DFT results

Task: estimate the optB86b-vdW on r2SCAN geometries result for W diffusing by the vacancy mechanism in purple gold (Fm-3m) (substituting for Al, as a complex with a vacant Al site).
Answer: magnetic moment of W at the transition state 0 μ_B